DFT results

When SrPbBr3Cl (Pmm2) is calculated with LDA (VWN) (remark: doubtful: it includes the strain energy of another functional's geometry), the excess enthalpy over a mechanical mixture of P4/mmm SrPbCl4 and P4/mmm SrPbBr4 is 9.553 meV per atom.